First-principles data

When orthorhombic AlNa3P2 [Ibam] is calculated with r2SCAN, the total (electronic + ionic) dielectric constant is 14.9.

When hexagonal CuLuO2 [P6_3/mmc] (-0.5% biaxial strain in the (10-10) plane) is calculated with PBEsol, the total (electronic + ionic) dielectric constant is 11.2.

When monoclinic NOTa [C2/m] (-2.4% biaxial strain in the (001) plane) is calculated with r2SCAN, the total (electronic + ionic) dielectric constant is 29.9.

We ran r²SCAN+D3(BJ) on N2H8AtCl [F-43m] (at 6 GPa) and found that its total (electronic + ionic) dielectric constant is 6.3.